First-principles data

compound, system, theory, remark, result, lab value
"cubic CdSe(100) covered by ZnTe(100), coincidence cell 3", -, HSE06, -, valence band step from CdSe to ZnTe 0.90 eV, "the interface of ZnTe with CdSe: valence band offset = 0.7 eV (ZnTe's edge is the higher, derived from conduction offset and gaps)"
a-Zr0.9Sr0.1O1.9 in contact with 4H-SiC, -, dielectric-dependent PBE0, a learned potential made the glass, calculated forbidden gap width of the dielectric 5.573 eV, -
Cd3Mo on amorphous Al2O3, -, r2SCAN, a learned potential made the glass, "Φm,vac (separated metal slab) 3.813 eV; W_sep (unrelaxed) 0.745 J m-2", -
Pd(111) on HfO2(111) (baddeleyite structure), -, r²SCAN+rVV10, -, interfacial separation 1.76 angstrom, -
P21/c Ca3WO6(10-1) on Fd-3m MgAl2O4(110), -, r²SCAN+rVV10 with HSE06 band edges, -, valence band step from MgAl2O4 to Ca3WO6 -0.16 eV; conduction band step from MgAl2O4 to Ca3WO6 -2.81 eV, -
YAu on c-BN(110), -, r2SCAN, -, interface energy per unit area 2.52 J m-2, -
YCu5 on Ge(111), -, r²SCAN with HSE06 band edges, this method failed its lab check, n-type Schottky barrier height 0.51 eV; p-type Schottky barrier height 0.15 eV, -
GaAs/Ge(001) heterojunction with Be replacing an interfacial Ge atom, 1.55×10¹⁴/cm², r2SCAN, -, segregation energy from bulk Ge -0.56 eV, -
"a-ZrO2–crystalline NbRu interface, with 7 O/nm² at the interface", -, r²SCAN with HSE06 band edges, a learned potential made the glass; doubtful, p-type Schottky barrier height 3.557 eV, -
Sn(100)/LaGaO3(120) stack, -, r²SCAN+rVV10, -, interfacial separation 2.11 angstrom, -
SrVO3 on β-Ga2O3(100), -, r2SCAN, -, interface energy per unit area 0.34 J m-2, -
amorphous Hf0.7Ti0.3O2 on Si3Ge, -, r2SCAN, a learned potential made the glass; this method failed its lab check, gate insulator density ρ_ins 7.440 g/cm³; insulator ε∞ 4.368, -